Formula	Case	Functional	Remark	net Mo GPC at 100 °C [atoms/nm²]	net Mo GPC at 200 °C [atoms/nm²]	net Mo GPC at 300 °C [atoms/nm²]	net Mo GPC at 400 °C [atoms/nm²]
thermal ALD of Mo on Mo(110) from MoO2(acac)2, then O3, then H2	doses: 10 Pa for 2 s then 100 Pa for 10 s then 100 Pa for 10 s, with 5 s purges, acac: acetylacetonate	a mean-field microkinetic model on r2SCAN+rVV10//rev-vdW-DF2 (worse than guessing on published processes)	this model missed its lab check; the model has no sink for the precursor's carbon, so any that stays limits growth; saturation is unsure, as dense layers rebuild the surface; no growth of Mo, with solid MoO2 favoured; that may be false, as this functional puts deposition too far uphill	0.00	0.00	0.00	0.00